Task: estimate the r2SCAN+rVV10 result for AlBi3S6 (Cmc21).
Answer: average Bader volume of Bi 21.8 Å^3, average Bader volume of Al 5.4 Å^3 and average Bader volume of S 28.8 Å^3

Q: What does DFT-r2SCAN give for AgF5Se (Cc)?
A: The average Bader volume of Ag is 20.0 Å^3, the average Bader volume of Se is 12.1 Å^3 and the average Bader volume of F is 13.7 Å^3.

Q: What does DFT-r2SCAN give for Sc3WFe8 (R3m)?
A: The average Bader volume of Sc is 10.6 Å^3, the average Bader volume of W is 19.9 Å^3 and the average Bader volume of Fe is 14.6 Å^3.

Q: What does r2SCAN+rVV10 give for As4Ba3Si (Pnma)?
A: The average Bader volume of Ba is 28.4 Å^3, the average Bader volume of Si is 14.7 Å^3 and the average Bader volume of As is 34.2 Å^3.